- paraelectric LiTaO3, at 16 GPa: AM05 theoretical smallest direct gap 3.421 eV [expt.: LiTaO3 (R3c) at ambient pressure: smallest direct gap = 4.9 eV (298 K)]